Calculated properties

1. silicon vacancy (V_Si) in the vicinity of the Si(111)-Si3N4 interface, 4.6 Å into the Si from interface 1, Si coordination 4: DFT-HSE06 (remark: one site in one model; shallow levels aren't counted; a nearby site is lower; a lower state of another sort isn't counted) thermodynamically stable charge state with the Fermi level at the Si valence band maximum 1 e, q(EF = EC), Si -1 e
2. ordered ZnSe0.25S0.75 (space group #215), Cl_Se, ordered alloy: DD-RSH-CAM (remark: this method missed its lab check) most positive thermodynamically stable charge state 1 e
3. interstitial carbon near the 4H-SiC(0001)/Al2O3 interface, 0.5 Å into a-Al2O3 from interface 2 (C-face 4H-SiC(000-1)/Al2O3), coordinated by 1 C and 3 Si in charge state +2, by 2 Al, 1 C and 1 Si in charge state -4: DFT-HSE06 (remark: one site in one model) integrated spin density in charge state 0 0.00 μ_B, shortest bond distance from the C atom, to a neighbouring O, charge state 0 1.268 angstrom, IAO partial charge on C (charge state 0) 0.10 e
4. gas-phase dissociation V(NHMe)4⁻ → V(NHMe)3⁻ + NHMe: ωB97M-V//ωB97X-D3(BJ) (remark: not checked against measurements) energy of dissociation at 0 K 3.18 eV
5. zinc-blende InP (space group F-43m), Hg on In's site, charge -1, atom: In with 4 P at 2.53 to 2.57 Å, 4.2 Å from the defect: PBEsol ΔSCF on r2SCAN geometries (remark: such values missed their lab check, which had only other elements; one k-point can split like atoms by about 0.3 eV) In 3d core-level shift relative to the perfect crystal -0.28 eV
6. V_Ga near the SiO2/GaN(1-100) interface, 3.4 Å from the interface 2 plane, in GaN, coordinated to 4 N: DFT-HSE06 (remark: one site in one model; this method missed its lab check) isotropic 14N hyperfine splitting constant of the atom bearing the most spin density, in the -1 charge state 18.9 MHz
7. gas-phase dissociative ionization e⁻ + MnCp(CO)(CNMe) → MnCp(CO) + CNMe⁺ + 2 e⁻, CNMe: methyl isocyanide: B2GP-PLYP-D3(BJ)//ωB97X-D3(BJ) (remark: not checked against measurements; a ground state's spin is unsure; spin-contaminated) thermochemical onset at 0 K 12.56 eV
8. boundary diffusion of Zn along the commensurate (coincidence) Cu(111)/3C-SiC(111) interface, Si termination, 13:9 surface unit cells, twist angle 13.9°, in-plane strain in SiC of -1.4% and -1.4%: DFT-r2SCAN (remark: this method missed its lab check; an idealized interface) migration energy of the Zn–vacancy pair on Cu sites along [-101] 0.72 eV, migration energy of the Zn–vacancy pair on Cu sites along [1-21] 0.72 eV